First-principles data

With r2SCAN+rVV10, we obtain for a surface Cu atom (bonded to H and 9 Cu, and to Ge of the adsorbate; 0.1 Å above the adsorbate-free surface's top heavy atom; one of 2 alike) beside intact adsorbed GeH2 on clean Cu(111) surface (at a coverage of 1.14/nm²) (remark: at best metastable, as a reacted form is lower) a d(Cu–H) of 1.66 angstrom, a minimum Cu–Cu bond length of 2.49 angstrom, a longest Cu-Cu bond distance of 2.62 angstrom and a substrate–adsorbate bond distance d(Cu–Ge) of 2.55 angstrom.